Crystal	Space group	Case	Functional	Result	measured
Mo2Sb3	R-3c	-	DFT-HSE06	N(E) within ~0.2 eV of E$_F$ 0.694 states/eV per atom	-
Ti6CoBi	Pm-3	at 6 GPa	DFT-HSE06	N(E) within ~0.2 eV of E$_F$ 0.428 states/eV per atom	-
TiNb$_3$CN$_3$	P3m1	biaxial ε$_∥$ = +1.6%, (0001) plane	DFT (LDA)	N(E) within ~0.2 eV of E$_F$ 0.434 states/eV per atom	-
Nb$_2$MoN$_3$	I4/mmm	-	BLYP	N(E) within ~0.2 eV of E$_F$ 0.569 states/eV per atom	-
MnFeCo$_3$Ni$_3$	P4mm	-	SCAN	N(E) within ~0.2 eV of E$_F$ 0.650 states/eV per atom; spin polarization around the Fermi energy -53.57 %; maximum atom-resolved spin moment 3.356 μB	-
Heusler MnCo$_2$Si	-	-	WC	N(E) within ~0.2 eV of E$_F$ 0.301 states/eV per atom; mean carrier speed at the Fermi energy 5.147 10⁵ m/s; spin polarization around the Fermi energy 98.93 %; maximum atom-resolved spin moment 2.855 μB	ordered moment = 3.6 μB (L21, for Mn)
PbHgSe$_2$	P4/mmm	-	DFT-HSE06	N(E) within ~0.2 eV of E$_F$ 0.211 states/eV per atom	-
Hf$_2$ReRh	P4/mmm	-	rSCAN	N(E) within ~0.2 eV of E$_F$ 0.299 states/eV per atom	-
PbCu$_2$O$_3$	Cmmm	-	DFT-HSE06	N(E) within ~0.2 eV of E$_F$ 0.237 states/eV per atom	-
CrIr7	Fm-3m	-	MS-PBEl	N(E) within ~0.2 eV of E$_F$ 0.773 states/eV per atom; spin polarization around the Fermi energy 17.16 %; maximum atom-resolved spin moment 2.363 μB	-
ordered In$_{0.5}$Ga$_{0.5}$Sb	P4/mmm	under uniaxial strain of +2% in the [110] direction	DFT-PBEsol	N(E) within ~0.2 eV of E$_F$ 0.574 states/eV per atom; mean carrier speed at the Fermi energy 8.711 10⁵ m/s	-
HfZr$_5$GaSb$_2$	Amm2	-	DFT (LDA)	N(E) within ~0.2 eV of E$_F$ 0.357 states/eV per atom	-